Simulation summary

silicon (Si), Sn-Si pair (Sn_{Si}–Si_{i}), charge +1, spin 1/2, about Cs symmetry
functional: r2SCAN on HSE06 geometries
remark: this charge is never the stable one
integrated spin density summed over all Si sites: 0.99 electrons
integrated spin density summed over all Sn sites: 0.01 electrons